First-principles data

Task: estimate the r²SCAN+rVV10 result for Fe4SnSe3S2 [P-1].
Answer: net magnetic moment 0.00 μB/atom

Task: estimate the r²SCAN result for La2ScN3 [C2/m].
Answer: net magnetic moment 0.00 μB/atom

Q: What does r²SCAN give for HfNbSi2 [Pmc21]?
A: The net magnetic moment is 0.00 μB/atom.

Task: estimate the r²SCAN result for CoGaGe2 [R-3m].
Answer: volume 16.1 Å³/atom

Task: estimate the r²SCAN result for Nb4Mn6BeZn [P-3m1].
Answer: volume 14.3 Å³/atom

Task: estimate the r²SCAN result for MgAl2SiO6 [Cmcm].
Answer: formation energy -3.18 eV/atom

Q: What does r²SCAN give for the Mn5Rh4Pt(0001) surface [R-3m]?
A: The work function is 4.34 eV.

Q: What does r²SCAN give for Fe2As [Amm2]?
A: The density is 7.74 g/cm³, the energy above competing phases is 110 meV/atom, the cohesive energy is 4.03 eV/atom and the states at Fermi level is 0.44 per eV per atom.

Task: estimate the r²SCAN+U result for Ca3Mo2O7 [Cc].
Answer: volume 12.7 Å³/atom

Task: estimate the HSE result for LaOs3O9 [P-3c1].
Answer: formation energy -1.41 eV/atom

Task: estimate the r²SCAN+rVV10 result for SnS3 [P21/m].
Answer: formation energy -0.34 eV/atom

Task: estimate the r²SCAN result for Ti6V9Al [Pm-3m].
Answer: shear modulus 72 GPa and Young's modulus 180 GPa

Q: What does r²SCAN give for Nb2V5Cu3 [Pmm2]?
A: The net magnetic moment is 0.00 μB/atom.

Q: What does r²SCAN give for MgB50C2 [P222]?
A: The formation energy is -0.05 eV/atom.

Task: estimate the r²SCAN+rVV10 result for K4Re2OCl10 [I4/mmm].
Answer: net magnetic moment 0.00 μB/atom

Task: estimate the r²SCAN+U result for LiCrHB2O6 [C2/c].
Answer: volume 7.3 Å³/atom

Task: estimate the r²SCAN result for the NaGaS2(110) surface [I-42d].
Answer: surface energy 0.49 J/m2

Task: estimate the r²SCAN result for Zn2Au2O3 [C2/c].
Answer: formation energy -0.79 eV/atom

Q: What does r²SCAN give for K4Al14Sb9 [R3]?
A: The formation energy is -0.21 eV/atom.

Q: What does r²SCAN give for Li4Ba4TiB30 [P4/m]?
A: The calculated band gap is 0.00 eV.

Q: What does r²SCAN give for ScRuGa2 [Fm-3m]?
A: The net magnetic moment is 0.00 μB/atom.

Task: estimate the r²SCAN result for Ca2Ru3O8 [C2/m].
Answer: volume 12.8 Å³/atom

Task: estimate the HSE result for KSr2RuTc2O9 [I4/mmm].
Answer: calculated least direct gap 1.36 eV, density 6.02 g/cm³ and energy above competing phases 30 meV/atom

Task: estimate the HSEsol result for CaIn4I6 [P4/mnc].
Answer: volume 36.5 Å³/atom